Within PET-OMat-S (machine-learned potential), Na_Ca in calcium monoaluminate (CaAl2O4) (P2_1/m) (1 in every 4 substituted) is found to have a substitution energy of 4.2 eV.
Br_Te (next to 1 Mo and 2 Nb) in Mo3NbSe6Te2 (P1) (1 in every 4 substituted) was studied in r2SCAN+D3(BJ), where its substitution energy equals -1.3 eV.
Within hybrid DFT (HSE06), Cu_Co in Co4B6O13 (I-43m) (1 in every 8 substituted) (remark: not the ground state; doubtful: it includes the strain energy of another functional's geometry) is found to have a substitution energy of 2.6 eV.
Ti_Sn in SnHfS4 (C2/m) (1 in every 6 substituted) was studied in HSE06+D3(BJ) (remark: doubtful: it includes the strain energy of another functional's geometry), where its substitution energy equals -2.9 eV.
Ni_Cu in Al4CuPdY2 (Amm2) (1 in every 4 substituted) was studied in PET-OMat-S (machine-learned potential), where its substitution energy equals -0.7 eV.
Within PET-OMat-S (machine-learned potential), I substituting for Se in ZrGaSe (P4/nmm) (1 in 8) is found to have a substitution energy of 1.5 eV.
P_S (next to 4 Sn and 2 Sr) in SnSrS2 (Pmc2_1) (1 in every 16 substituted) was studied in rMS-RPBEl (remark: doubtful: it includes the strain energy of another functional's geometry), where its substitution energy equals 1.5 eV.
Cd_In (site 3 of 4) in AlIn4P4As (Imm2) (1 in every 12 substituted) was studied in SevenNet-l3i5 (machine-learned potential), where its substitution energy equals 0.3 eV.
Sn_Ga in Ga2Ag3Sr (P6/mmm) (1 in every 12 substituted) was studied in DFT-PBEsol, where its substitution energy equals 0.1 eV.
Within WC, Ti_Cr (site 2 of 2) in Cr4MgS8 (R-3m) (1 in every 8 substituted) (remark: doubtful: it includes the strain energy of another functional's geometry) is found to have a substitution energy of -2.2 eV.
Within SevenNet-l3i5 (machine-learned potential), C_N (next to 2 Ga and 2 In) in AlGa2In3N6 (P2) (1 in every 12 substituted) is found to have a substitution energy of 2.5 eV.
Within PET-MAD-S 1.6 (machine-learned potential), Te_S (site 1 of 2) in Zn3S2Se (P6_3mc) (1 in every 16 substituted) is found to have a substitution energy of 1.2 eV.
Within PBEsol+D3(BJ), Lu_Sr in Sr-åkermanite (distrontium magnesium disilicate) (P-42_1m) (1 in every 8 substituted) (remark: doubtful: it includes the strain energy of another functional's geometry) is found to have a substitution energy of 2.1 eV.
Within hybrid DFT (HSE06), Pb substituting for In (site 1 of 3) in In3Ga3As2Sb4 (P3m1) (1 in 9) (remark: doubtful: it includes the strain energy of another functional's geometry) is found to have a substitution energy of 1.2 eV.
Within SevenNet-l3i5+D3(BJ) (machine-learned potential), N_O in hexalithium uranate (Li6UO6) (R-3m) (1 in every 24 substituted) is found to have a substitution energy of 5.1 eV.
Within hybrid DFT (HSE06), W_Mo in MoNb4Si3 (C2/c) (1 in every 4 substituted) (remark: doubtful: it includes the strain energy of another functional's geometry) is found to have a substitution energy of 0.3 eV.